Calculated properties

paramontroseite VO2 in #62, Si at the vanadium position, 1 out of 8
functional: PBEsol
DOS within ~0.4 eV of E_F: 0.474 states/eV per atom
spin polarization P close to the Fermi level: 80.85 %
net μ_spin per cell: 7 Bohr magnetons
largest atomic spin magnetic moment: 0.898 Bohr magnetons

TeO3, nanosheet
functional: HSEsol
VBM depth below vacuum: 10.55 eV

(010) monoclinic ordered RbCl0.8I0.2 surface in #12, thickness t = 9.4 Å
functional: HSE12
CBM depth below vacuum: 1.16 eV

cubic Fe3SnC in #221, Pb at the Sn position, 1 out of 8
functional: r2SCAN
remark: doubtful: the cells may be in different spin or electronic states, so their differences needn't come from the stated change
mean dopant-site bond length (CN = 12): 2.812 Å

trigonal ordered Hf1.5Zr1.5CN2 in #156, P at the C position (next to 6 Zr), 1 out of 6
functional: SevenNet-0 (machine-learned potential)
substitution energy E_sub: 0.47 eV

orthorhombic TiCoAl4 in #38
functional: vdW-DF2
DOS within ~0.4 eV of E_F: 0.562 states/eV per atom

MgCu5 in R32, neutral H interstitial, 24-atom cell
functional: r2SCAN+D4
DOS within ~0.4 eV of E_F: 0.269 states/eV per atom

Ti2Fe3As2 in R3m
functional: r2SCAN0
calculated largest energy gap near the Fermi level: 2.565 eV
calculated electronic gap between occupied and empty levels: 2.565 eV

(100) tetragonal SrNiGa3 surface in #107, thickness t = 10.7 Å
functional: HSE12s
calculated E_g: 0.00 eV

cubic Mg3AuN in #221, neutral Mg interstitial, supercell of 40 atoms
functional: HSE06
remark: doubtful
DOS within ~0.4 eV of E_F: 0.262 states/eV per atom

MgZn3S4 in P-43m, Cl substituting for S, 1 in 16
functional: HSE06
remark: doubtful: it includes the strain energy of another functional's geometry
substitution energy E_sub: 2.06 eV

ScAg2CoF7 in Imma, Ti substituting for Sc, 1 in 4
functional: HSE06
remark: not the ground state
net μ_spin per cell: 13 Bohr magnetons
largest atomic spin magnetic moment: 2.784 Bohr magnetons